Calculated properties

| Formula | System | Theory | Remark | Result |
|---|---|---|---|---|
| the aqueous cleavage of the B-O bond of B(OH)2-OSi(OH)3 (a cluster model of borosilicate glass) by HF | 1 further explicit water, etchant at 1 mol/L, associative path | ωB97M-V/C-PCM//B3LYP-D4 | this method missed its lab check; in ωB97M-V/SMD it lies below a neighboring minimum, so is no barrier from that side | ΔG(TS4) vs. separated reactants (B–O cleavage, 25 °C) 39.2 kJ mol⁻¹ |
| Zr-O bond breaking by H2O2(aq), without O-O scission, in ZrO2 modeled as a Zr(OH)F2-OZr(OH)3 cluster | 3 further explicit waters, etchant at 1 mol/L, a path on which the metal first binds the new group | LC-ωPBE-D3(BJ)/SMD//B3LYP-D4 | this method missed its lab check; includes the metal's uptake of water; the metal may hold too few waters; forms with a further bridge, which can be much lower, were left out | ΔG(TS4) vs. separated reactants (Zr–O cleavage, 25 °C) -53.6 kJ mol⁻¹; relative free energy of the product complex (PC) at 25 °C, with the sum of the isolated reactants set to zero -84.0 kJ mol⁻¹ |
| aqueous-phase scission of the silicon–oxygen bond in Si(OSiH3)F2-OSiH3 (a molecular model for SiO2) by the F⁻ ion | 2 further explicit waters, etchant at 1 mol/L, associative path | LC-ωPBE-D3(BJ)/SMD//B3LYP-D4 | this method missed its lab check; in ωB97M-V/SMD it lies below a neighboring minimum, so is no barrier from that side | ΔG(TS4) vs. separated reactants (Si–O cleavage, 25 °C) 32.4 kJ mol⁻¹ |
| hydrolysis of the Si–O bond in the SiO2 cluster model Si(OH)2F-OSiH3 by H2O in aqueous solution | 4 further explicit waters, in pure water, associative path | ωB97M-V/C-PCM//B3LYP-D4 | this method missed its lab check | ΔG(TS4) vs. separated reactants (Si–O cleavage, 25 °C) 56.7 kJ mol⁻¹; relative free energy of the product complex (PC) at 25 °C, with the sum of the isolated reactants set to zero 29.9 kJ mol⁻¹ |
| In-P bond oxidation in an aqueous medium with H2O2 as the oxidizing agent (InP represented by an In(OH)2(H2O)-PH2 cluster) | 1 further explicit water, etchant at 1 mol/L, multistep oxidation | DLPNO-CCSD(T)/CBS//B3LYP-D4 plus ωB97M-V/SMD solvation | this method missed its lab check; includes the metal's uptake of water; the metal may hold too few waters | ΔG(TS4) vs. separated reactants (In–P cleavage, 25 °C) -281.1 kJ mol⁻¹; relative free energy of the product complex (PC) at 25 °C, with the sum of the isolated reactants set to zero -313.7 kJ mol⁻¹ |
| scission by aqueous OH⁻ of the Ge–N bond in a GeF3-NH2 cluster modeling the oxidized surface of germanium nitride | 3 further explicit waters, etchant at 1 mol/L, associative path | DLPNO-CCSD(T)/CBS//B3LYP-D4 plus ωB97M-V/SMD solvation | this method missed its lab check | ΔG(TS4) vs. separated reactants (Ge–N cleavage, 25 °C) -77.5 kJ mol⁻¹; relative free energy of the product complex (PC) at 25 °C, with the sum of the isolated reactants set to zero -105.6 kJ mol⁻¹ |
| the aqueous cleavage of the Ge-O bond of Ge(OH)3-OGe(OH)3 (a cluster model of GeO2) by oxalic acid | 3 further explicit waters, etchant at 1 mol/L, associative path | ωB97M-V/C-PCM//B3LYP-D4 | this method missed its lab check | ΔG(isolated reactants → H-transfer TS4) at 25 °C 23.1 kJ mol⁻¹; ΔG of adduct intermediate IM4 with respect to the separate reactants at 25 °C 11.5 kJ mol⁻¹; Gibbs free energy of the fifth transition state (2 H transfers) relative to the separated reactants at 25 °C 38.1 kJ mol⁻¹; G_rel of the 5th intermediate (adduct, T = 25 °C, referenced to separated reactants) 32.4 kJ mol⁻¹; relative free energy of the product complex (PC) at 25 °C, with the sum of the isolated reactants set to zero 19.4 kJ mol⁻¹ |
| aqueous cleavage of the Si-P bond of SiH2(OH)-PH2 (a cluster model of phosphorus-doped silicon) by HF with H3O⁺ | 3 further explicit waters, etchant at 1 mol/L, its parts already together, associative path | ωB97M-V/C-PCM//B3LYP-D4 | this method missed its lab check | Gibbs energy of the fourth transition state relative to the separated reactants (Si-P breaks, Si-O breaks and H transfer, 25 °C) -23.4 kJ/mol; relative free energy of the product complex (PC) at 25 °C, with the sum of the isolated reactants set to zero -77.4 kJ mol⁻¹ |
| H3PO4-promoted Si–N hydrolysis of the silicon nitride model cluster SiF3-NHSi(OH)3 in water | 3 further explicit waters, etchant at 1 mol/L, associative path | PBE0-D3(BJ)/SMD//B3LYP-D4 | this method missed its lab check; in ωB97M-V/SMD it lies below a neighboring minimum, so is no barrier from that side | ΔG(isolated reactants → H-transfer TS4) at 25 °C -26.3 kJ mol⁻¹; Gibbs free energy of the fifth transition state (2 H transfers) relative to the separated reactants at 25 °C 18.5 kJ mol⁻¹ |
| scission by aqueous HF2⁻ of the Ge–N bond in a GeF3-NH2 cluster modeling the oxidized surface of germanium nitride | 3 further explicit waters, etchant at 1 mol/L, associative path | LC-ωPBE-D3(BJ)/SMD//B3LYP-D4 | this method missed its lab check | Gibbs free energy of TS4 relative to the separated reactants (Ge-F formation, H transfer) at 25 °C -30.6 kJ mol⁻¹; ΔG of adduct intermediate IM4 with respect to the separate reactants at 25 °C -96.2 kJ mol⁻¹; Gibbs energy at 25 °C of the fifth transition state, in which the germanium–nitrogen bond breaks, measured from the separate reactants -24.2 kJ mol⁻¹; relative free energy of the product complex (PC) at 25 °C, with the sum of the isolated reactants set to zero -113.9 kJ mol⁻¹ |
| Si–N bond cleavage in Si(CH3)2(NH2)-NHSiH3 (a cluster model of SiCN) by H2F3⁻ in aqueous solution | 3 further explicit waters, etchant at 1 mol/L, associative path | ωB97M-V/C-PCM//B3LYP-D4 | this method missed its lab check; in ωB97M-V/SMD it lies below a neighboring minimum, so is no barrier from that side | ΔG(TS4) vs. separated reactants (Si–N cleavage, 25 °C) -2.6 kJ mol⁻¹ |
| H3O⁺-assisted cleavage of the Ge–N bond in GeF3-NHGe(OH)3 (a model cluster for the oxidized germanium nitride surface) by HF in water | 3 further explicit waters, etchant at 1 mol/L, its parts already together, associative path | ωB97M-V/SMD//B3LYP-D4 | this method missed its lab check; no saddle was found, so a constrained structure stands in for it | ΔG(TS4) vs. separated reactants (Ge–N cleavage, 25 °C) -14.3 kJ mol⁻¹ |